Calculated properties

Formula  Symmetry  Case  Theory  Remark  Result  experiment
antimony tritelluride  R-3m, #166  two-dimensional structure, 3 layers  PBE+D3(BJ)  -  conduction band minimum below the vacuum level 4.29 eV  -
WSSe  P-3m1  sheet, 1 layer  PBE+D3(BJ)  -  hole eff. mass (directional harmonic avg.) 0.470 mₑ  -
(11-20) titanium monoarsenide surface  P6_3/mmc, #194  7.3 Å film  PW91  doubtful: it includes the strain energy of another functional's geometry  surface energy 1.33 J/m²  -
W2Co3Ir  R-3m, #166  -  PET-OMat-S (machine-learned potential)  doubtful: the cell and its end members may not have kept one structure  formation energy referenced to the Fd-3m phases of WCo2 and WIr2 -66.47 meV atom⁻¹  -
(100) Na5ClBr4 surface  I4/mmm, #139  6.3 Å film  SevenNet-0 (machine-learned potential)  -  surface energy 0.30 J/m²  -
SrEuGe4  I-4m2, #119  -  DFT-PBEsol  -  ΔH_f -0.56 eV atom⁻¹  -
(11-20) MgInAlO4 surface  R3m, #160  6.6 Å film  DFT-PBE  -  average nearest-neighbor distance ⟨d_NN⟩ 1.920 Å; geometric slab thickness excluding atomic radii 5.282 Å; shortest interatomic contact 1.784 Å  -
TiRuO4  Cmmm, #65  Ta at the Ti position, 1 in 4  DFT-PBE  -  length of lattice vector a 6.598 Å; b-axis length 6.651 Å; c 2.996 Å; average nearest-neighbor distance at the 6-coordinate dopant site 1.999 Å; per-atom volume change ΔV/V_0 1.562 %  -
IrAl3  Pm-3m  (111) surface, 11.1 Å film  revPBE  doubtful: it includes the strain energy of another functional's geometry  surface energy 0.83 J/m²  -
BiIr2NbS8  Pmn2_1, #31  two-dimensional structure, 1 layer  r2SCAN+D3(BJ)  doubtful  conduction band minimum below the vacuum level 5.67 eV  -
Ti2InC  P63/mmc  (11-20) surface, 7.8 Å film  DFT-PBEsol  -  DOS within ~0.2 eV of E_F 0.859 states/eV per atom  -
diplatinum silicide  I4/mmm, #139  -  revTPSS  -  DOS within ~0.4 eV of E_F 0.265 states/eV per atom  -
aluminium nitride  -  -  DFT-PBE  -  calculated max. energy gap near E_F 4.364 eV; calculated energy of the lowest unoccupied state relative to the highest occupied state 4.364 eV  band gap = 6.2 eV (wurtzite, 300 K, direct)
Li3Ga2  R-3m  (0001) surface, 18.4 Å film  MS2  doubtful: it includes the strain energy of another functional's geometry  surface energy 1.99 J/m²  -
Te3CrO12  Pmm2, #25  -  PET-MAD-S 1.6 (machine-learned potential)  -  highest Γ-point phonon frequency of the simulation cell 1034 cm^-1  -
CuPt-ordered In2PAs  -  Ru at the In position (next to 3 As and 1 P), 1 in 14  DFT-PBEsol  -  ΔE_sub 1.67 eV  -
ZrTiSe4  P2/m  sheet, 1 layer  PBE+D3(BJ)  doubtful  DOS within ~0.2 eV of E_F 0.167 states/eV per atom  -
W4Se7Te  P3m1, #156  neutral W vacancy defect (site 1 of 4), 36-atom cell  r2SCAN+rVV10  -  average outward movement of the atoms coordinating the defect site -0.044 Å; largest host-atom relaxation distance 0.200 Å  -
romarchite (stannous oxide)  -  two-dimensional structure, 4 layers  PBE+D3(BJ)  -  cleavage energy 0.58 J/m²  -
SnGe4SiN8  C2/m, #12  -  DFT-PBEsol  -  calculated max. energy gap near E_F 1.465 eV; calculated energy of the lowest unoccupied state relative to the highest occupied state 1.465 eV  -
Mo3VS8  Pmm2, #25  -  DFT-PBE  -  calculated band gap E_g 0.00 eV  -
Co2PtPdSi4  Pm, #6  Zn at the Co position (next to 2 Co, 2 Pt and 6 Si), 1 in 8  DFT-PBEsol  -  length of lattice vector a 5.305 Å; b-axis length 3.399 Å; c 5.859 Å; average nearest-neighbor distance at the 10-coordinate dopant site 2.572 Å; per-atom volume change ΔV/V_0 1.378 %  -
Sc3Y2AlN6  C2, #5  -  DFT-PBE  doubtful  electron effective mass 0.31 mₑ  -
WMoS2Se2  Pm, #6  -  r2SCAN+D3(BJ)  -  hole eff. mass (directional harmonic avg.) 0.819 mₑ  -